Task: estimate the DFT (LDA) result for SiSe₂ (silicon diselenide) (P2₁/c).
Answer: theoretical widest band gap in the vicinity of the Fermi level 1.990 eV and theoretical energy gap between occupied and unoccupied states 1.990 eV
Measurements on SiSe2 (phase not stated) find a band gap of 2.4 eV.

Task: estimate the r2SCAN+rVV10 result for the neutral Co vacancy (site 1 of 3) in Al4 Co5 Mn1 (P4/mmm) (40-atom supercell).
Answer: D(E) averaged from about 0.4 eV below to about 0.4 eV above EF 0.430 states/eV per atom, spin polarization ratio near the Fermi energy 24.37 %, net spin magnetic moment per cell 19.88 Bohr magnetons and maximum spin magnetic moment on a single atom 3.178 Bohr magnetons

Task: estimate the DFT (LDA) result for the neutral H interstitial in TiTe₂ (titanium ditelluride) (P6₃mc) (tellurium-rich, 24 atoms/cell) (remark: doubtful: it includes the strain energy of another functional's geometry).
Answer: defect formation enthalpy ΔHf 0.46 eV

Q: What does DFT (LDA) give for neutral antisite Te on the Mo sublattice (site 1 of 4) in Mo4 S4 Se3 Te1 (Cm) (pure-element reservoirs, 24-atom supercell) (remark: doubtful: it includes the strain energy of another functional's geometry)?
A: The defect formation enthalpy ΔHf is 5.66 eV.

Q: What does DFT (PBEsol) give for FeNiCu2 (P4mm)?
A: The D(E) averaged from about 0.2 eV below to about 0.2 eV above EF is 0.687 states/eV per atom, the average band velocity magnitude at EF is 3.937 10⁵ m/s, the spin polarization ratio near the Fermi energy is -41.71 % and the maximum spin magnetic moment on a single atom is 2.504 Bohr magnetons.

Q: What does HSE03 give for the (0 1 0) facet of N2 Sc1 Y1 (C2/m) (slab thickness = 14.9 Å)?
A: The electron affinity χ is 2.50 eV.

Task: estimate the DFT (r2SCAN) result for Be1 Hg6 Te7 (R3).
Answer: a 12.01 Å and lattice parameter c 11.16 Å

Task: estimate the WC result for the (0 1 0) facet of Mg1 S3 Zn2 (Imm2) (slab thickness = 11.6 Å).
Answer: VBM depth below vacuum 6.42 eV

Task: estimate the DFT (LDA) result for the (101) surface of HfMoN (P4/nmm) (8.8 Å film).
Answer: workfunction 4.46 eV

Q: What does hybrid DFT (HSE06) give for an isolated sheet of ordered NiSe₀.₅S₁.₅?
A: The VBM depth below vacuum is 5.86 eV.

Q: What does HSEsol give for the (1 0 0) facet of Ni2 Sn1 Zr2 (P4₂/mnm) (slab thickness = 7.0 Å) (remark: doubtful: it includes the strain energy of another functional's geometry)?
A: The E_surf is 2.17 J m-2.

Task: estimate the DFT (PBEsol) result for the (0 0 1) facet of Cu1 P1 Se1 (Pnma) (slab thickness = 5.4 Å) (remark: doubtful).
Answer: D(E) averaged from about 0.2 eV below to about 0.2 eV above EF 0.310 states/eV per atom